* CaZnAs (C2/m), (001) surface, 12.7 Å film: PET-MAD-S 1.6 (machine-learned potential) surface energy per unit area 0.50 J/m^2
* Al2GeS (I-42d, #122), (110) facet, film 7.9 angstroms in thickness: HSE (remark: doubtful: it includes the strain energy of another functional's geometry) surface energy per unit area 0.71 J/m^2
* Ca3Zn (Pnma, #62), (010) facet, film 14.9 angstroms in thickness: vdW-DF-cx (remark: doubtful: it includes the strain energy of another functional's geometry) surface energy per unit area 0.85 J/m^2
* Pd2In3 (P4/mbm, #127), (100) facet, film 7.3 angstroms in thickness: GGA-PBEsol surface energy per unit area 1.05 J/m^2
* Pt3Ni5 (P4/mmm, #123), (110) facet, film 5.6 angstroms in thickness: r²SCAN surface energy per unit area 2.31 J/m^2
* TaNb2Ru5 (Pbam, #55), (100) facet, film 13.5 angstroms in thickness: HSE (remark: doubtful: it includes the strain energy of another functional's geometry) surface energy per unit area 3.16 J/m^2
* Rh3BSn (P4/mbm, #127), (101) facet, film 10.2 angstroms in thickness: r²SCAN+SOC (remark: doubtful: it includes the strain energy of another functional's geometry) surface energy per unit area 2.06 J/m^2
* Y2OS2 (P21/c), (001) surface, 13.4 Å film: SevenNet-0 (machine-learned potential) surface energy per unit area 0.75 J/m^2
* Ca3Mg4La (P4/mmm, #123), (110) facet, film 5.5 angstroms in thickness: MACE-MPA-0 (machine-learned potential) surface energy per unit area 0.54 J/m^2
* Ti5MnRh4 (P4/mmm, #123), (110) facet, film 8.4 angstroms in thickness: HSE (remark: doubtful: it includes the strain energy of another functional's geometry) surface energy per unit area 2.28 J/m^2
* SrPdP (P63/mmc), (11-20) surface, 6.1 Å film: PET-MAD-S 1.6 (machine-learned potential) surface energy per unit area 1.10 J/m^2
* Mg3RhPt2In3 (P-62m, #189), (10-10) facet, film 20.0 angstroms in thickness: PET-OMat-S (machine-learned potential) surface energy per unit area 0.98 J/m^2